SiH₂I₂ on the bare copper (111) surface, coverage 1.14 × 10¹⁴ cm⁻², molecular state
functional: r2SCAN+rVV10
remark: partly dissociated, with a bond stretched by over 18%; at best metastable, as a reacted form is lower in r2SCAN+rVV10
net Bader charge of the adsorbate: -0.34 e
work function change upon adsorption: -0.43 eV

neon–silicon neutral-atom pair in isolation, for the lowest state found, signed by the polarity of the silicon end
functional: scalar-relativistic r2SCAN
μ at 0.1 Å separation: -0.81 D
μ at 0.125 Å separation: -1.42 D
μ at 0.15 Å separation: -1.79 D
μ at 0.2 Å separation: -2.33 D
μ at 0.25 Å separation: -2.77 D
μ at 0.3 Å separation: -3.11 D

gas-phase reaction Si(NMe2)3(hfac) → Si(NMe2)3 + hfac, hfac: hexafluoroacetylacetonato
functional: r2SCAN-D4//PBE0-D3(BJ)
remark: not checked against measurements
ΔH_diss(298 K) of the bond: 437.0 kJ mol⁻¹

Y-doped rutile TiO₂ with 2 Y replacing Ti and 1 O vacancy per 8 formula units, (101) epilayer commensurately strained on RuO₂, most stable atomic arrangement identified, sp. gr. P1
functional: r2SCAN+rVV10
remark: not checked against measurements; the rutile cell is partly reconstructed
average distance from Ti to its bonded neighbors: 1.899 Å
shortest bond distance involving titanium: 1.760 Å
ECN of Ti: 4.9
largest titanium shift from the ideal position: 0.85 Å
average distance from Y to its bonded neighbors: 2.289 Å
shortest bond distance involving yttrium: 2.149 Å

wet-etch step in which aqueous OH⁻ breaks the Ga-As bond of the GaAs cluster model Ga(OH)₂(H₂O)-AsH₂, 3 additional explicit water molecules, 1 M etchant, hydrolysis
functional: ωB97M-V/C-PCM//B3LYP-D4
remark: this method missed its lab check; includes the metal's uptake of water; the metal may hold too few waters
complexation free energy at 25 °C (reactant complex minus separated reactants): -67.4 kJ mol⁻¹
Gibbs energy at 25 °C of transition state 1 (Ga–O formation with Ga–As scission) with respect to the infinitely separated reactants: 11.3 kJ mol⁻¹
Gibbs energy of the intermediate relative to the separated reactants (with the bond broken and no new group other than water on the metal, 25 °C): 1.5 kJ/mol
Gibbs free energy of the second transition state (H transfer) relative to the separated reactants at 25 °C: 2.3 kJ mol⁻¹
G_rel of the product complex (25 °C, reference: infinitely separated reactants): -54.0 kJ mol⁻¹

the reaction W(C2H5)F3* → WF3* + C2H5* on W(110)
functional: optB88-vdW//rev-vdW-DF2
remark: this method puts whole depositions too far uphill
ΔE of reaction with adsorbates at infinite separation: -0.39 eV

monoclinic ZrO2 (P21/c), C on O's site next to interstitial H, charge -1, on the O site with 4 Zr at 2.15 to 2.27 Å, atom: O with 4 Zr at 2.11 to 2.34 Å, 2.7 Å from the defect
functional: PBEsol ΔSCF on r2SCAN geometries
remark: such values missed their lab check
O 1s binding energy shift with respect to the corresponding site in the pristine bulk: -0.31 eV
O 1s core-level shift with respect to the site-averaged pristine bulk value: -0.08 eV

hydroxylated α-cristobalite SiO₂(101) with 4.9 single silanols per nm², etch step (*O)3Si(OH) + FNO(g) → (*O)3SiF + OH(NO)(g) (FNO replacing OH), 1.63 nm² supercell
functional: transition-state theory on r2SCAN+rVV10
remark: this method missed its lab check on barriers; a lower path may exist
log10 of the pseudo-first-order rate constant in s⁻¹ per free site, from the gas at 1 Torr and 25 °C: -2.7
log10 of the pseudo-first-order rate constant in s⁻¹ per free site, from the gas at 1 Torr and 250 °C: -1.2
log10 of the pseudo-first-order rate constant in s⁻¹ per free site, from the gas at 1 Torr and 600 °C: -0.2
log10 of the unimolecular rate constant in s⁻¹ at 25 °C, adsorbed state to transition state: 0.9
log10 of the unimolecular rate constant in s⁻¹ at 250 °C, adsorbed state to transition state: 5.6
log10 of the unimolecular rate constant in s⁻¹ at 600 °C, adsorbed state to transition state: 8.0

amorphous In-Ga-Zn-O (In:Ga:Zn = 2:1:3), O atom (bonded to 1 In, 1 Ga and 1 Zn; to 2 In, 1 Ga and 1 Zn without the defect; 2.63 Å from the defect) at an O vacancy holding one H (charge -1; as H on metal; the missing O was bonded to 2 In, 1 Ga and 1 Zn; nearest metals In at 2.1 Å, Zn at 2.1 Å, Ga at 2.1 Å, In at 2.2 Å and Zn at 3.3 Å)
functional: LAK on r2SCAN geometries
remark: such values missed their lab check; a learned potential made the glass; metals trap two of the electrons, and in HSE06 such forms are almost never as stable as charge +1; includes a lasting rearrangement of the glass; the sign means little, as η is near 1
nuclear quadrupole coupling constant C_Q of ¹⁷O: 2.67 MHz

Mo(110) with one threefold-site O atom per two top-layer Mo atoms (2×1 periodicity), surface Mo atom (bonded to O and 10 Mo, and to S of the adsorbate; 1.1 Å below the adsorbate-free surface's top heavy atom) beside intact adsorbed HexSH, surface concentration Γ = 0.89 nm⁻²
functional: RPBE ΔSCF on r2SCAN+rVV10 geometries
remark: its lab check passed, but had no case like this; at best metastable, as a reacted form is lower
Mo 3d5/2 binding energy (referenced to the Fermi level, calibrated to one measured line): 228.07 eV
Mo 3d5/2 CLS relative to the substrate component: 0.18 eV

amorphous In-Ga-Zn oxide (In:Ga:Zn = 1:3:2), Zn atom (neighbours O at 1.89, 1.97, 2.00 and 2.01 Å; nearest metal In at 2.94 Å), defect-free, quenched sample 1
functional: r2SCAN ΔSCF
remark: not checked against measurements; a learned potential made the glass
Zn 2p XPS binding energy shift vs. the mean over Zn atoms in the defect-free film: -0.24 eV

glassy Al₂SiO₅, reaction Si-O + HF → Si-F + H-O of one molecule with one Si-O bond, local environment of one typical 1.7 Å bond: 4 O around the attacked Si, 2 Si and 1 Al around the leaving O, whose remaining bonds make 92° and 139° with that bond
functional: rev-vdW-DF2 on r2SCAN+rVV10 geometries
remark: not checked against measurements; a learned potential made the glass; other bonds change too; the search is unsure in glasses with a metal; includes a lasting rearrangement of the glass
reactant complex energy with respect to the isolated molecule and the empty glass: -0.29 eV

2H-MoS2 (P63/mmc) with Ta on 4.17% of the Mo sites (7.7×10²⁰ cm⁻³), bulk layered crystal, periodic array of neutral dopants, at the undoped r2SCAN+rVV10 lattice, no spin-orbit coupling
functional: HSE06 on r2SCAN+rVV10 geometries
remark: not checked against measurements
doping-induced valence band edge shift (aligned at the host cores): 0.139 eV
spectral weight P_Km(k) of the valence band edge state: 96 %
Ta contribution to the valence band maximum: 2.4 %
conduction-band shift ΔE_c relative to the undoped crystal, aligned at the host cores: 0.037 eV
conduction-band-edge spectral weight after doping: 97 %
Ta character of the CBM: 0.3 %

an isolated pair of neutral As and Sr atoms, lowest electronic state found, head-on collision, by centre-of-mass energy
functional: scalar-relativistic ωB97M-V
remark: not checked against measurements
minimum internuclear distance at a collision energy of 1 eV: 2.149 Å
minimum internuclear distance at a collision energy of 3 eV: 1.979 Å
minimum internuclear distance at a collision energy of 10 eV: 1.709 Å
minimum internuclear distance at a collision energy of 30 eV: 1.423 Å
minimum internuclear distance at a collision energy of 100 eV: 1.119 Å
minimum internuclear distance at a collision energy of 300 eV: 0.850 Å

amorphous Si₃₆O₇₅H₆ cell representing SiO₂ with one OH per six silicon atoms, reaction Si-OH + HF → Si-F + H2O of one molecule with one Si-OH bond, at a representative 1.61 Å Si–O bond, with the attacked Si coordinated by 4 O, and the leaving O by 1 H and 1 Si at 127° to that bond
functional: rev-vdW-DF2 on r2SCAN+rVV10 geometries
remark: the same calculation in r2SCAN+rVV10 missed its lab check on reaction energies; the glass is a bond-switching model
overall reaction energy from the separated molecule and glass to the reacted glass and gaseous by-product (negative if exothermic): -0.23 eV

Ge (Fd-3m), slip by 1/2[1-10] on (111), in the shuffle set, with 10×10²⁰ free holes per cm³
functional: HSE06 on r2SCAN geometries
remark: not checked against measurements; the cell has little or no gap
γ_usf, relaxed parallel as well as perpendicular to the slip plane: 1516 mJ/m²

unsupported 5-cation-layer HfO₂ (111) slab cleaved from the monoclinic P21/c phase, 4 O replaced by NH on each surface per 49 Å² cell
functional: one-shot HSE06 on r2SCAN+rVV10 orbitals and geometries
remark: not checked against measurements; sensitive to the arrangement of H
ΔIP vs. bare film (bulk VBM reference, mean of both surfaces): -1.71 eV

gaseous SiOF2, name: difluorooxosilicon
functional: ωB97X-D3(BJ)
zero-point energy: 0.264 eV

H-covered 4H-SiC(000-1), reaction Al(CH3)3(g) + H* → Al(CH3)2* + CH4(g) (exchange with a surface group; the two bonds swap partners) at a surface C atom, 0.98 nm² cell
functional: r2SCAN+rVV10
zero-point energy correction to the activation barrier from the adsorbed state: -0.04 eV
ΔE_ZPE of the TS, referenced to infinitely separated reactants: -0.01 eV
zero-point correction to the adsorption energy of the unreacted molecule: 0.04 eV
zero-point energy correction to the reaction energy (separated reactants to separated products): 0.04 eV

YIr₃B₂ (P6/mmm), after r2SCAN structural relaxation
functional: HSE06 + Boltzmann transport with a constant mean free path
remark: not checked against measurements
[ρ(B) − ρ(0)]/ρ(0) (orbital, B ⊥ J, mean of three axes, Bλ = 100 T nm): 1.5 %
[ρ(B) − ρ(0)]/ρ(0) (orbital, B ⊥ J, mean of three axes, Bλ = 1000 T nm): 51 %
orbital LMR at B × MFP = 100 T nm (mean of three axes): 0.58 %
orbital LMR at B × MFP = 1000 T nm (mean of three axes): 10 %

formation of 2 O* from O₂* on the Si-terminated (112) facet of tetragonal MoSi₂ initially covered by 12.1 O adatoms per nm², supercell area of 1.24 nm²
functional: optB88-vdW//rev-vdW-DF2
remark: the same calculation in rev-vdW-DF2 missed its lab check on clean surfaces' barriers; the surface itself rearranges; it may split as it lands; the layer has a lower arrangement that the search missed; the layer rearranges into a higher form than its reference, and a lower one may exist; may include a further rebuilding of the surface; the path may rise further; only an estimate, as no saddle converged
E_a from the adsorbed reactant: 0.93 eV

amorphous In-Ga-Zn-O (In:Ga:Zn = 10:1:1), O atom (bonded to 2 In and 1 Ga; 3.59 Å from the defect) at an O vacancy holding one H (charge -1; as H on metal; the missing O was bonded to 3 In; nearest metals Ga at 1.6 Å, In at 2.1 Å, In at 2.1 Å, In at 2.2 Å and In at 3.9 Å)
functional: r²SCAN
remark: such values missed their lab check; a learned potential made the glass; it may ionize in a larger cell; metals trap two of the electrons, and in HSE06 such forms are almost never as stable as charge +1
nuclear quadrupole coupling constant C_Q of ¹⁷O: 4.48 MHz
asymmetry η_Q of the quadrupole coupling tensor: 0.40

gas-phase dissociative ionization e⁻ + GeH2(NMe2) → GeH2 + NMe2⁺ + 2 e⁻
functional: CCSD(T)//ωB97X-D3(BJ)
remark: not checked against measurements; a ground state's spin is unsure; the ion is taken intact, though it has a lower isomer
thermochemical threshold at 0 K: 11.07 eV

a 3-atom Ru cluster on bare cubic TaN(100), distorted, lowest form found, unreacted with the surface
functional: PBEsol
remark: the same calculation in r2SCAN+rVV10 missed its lab check; a soft, vacancy-free slab, unlike the real crystal
formation energy per metal atom (reference: bulk metal): 1.83 eV
E_bind per atom, free-atom reference (positive = stable): 5.94 eV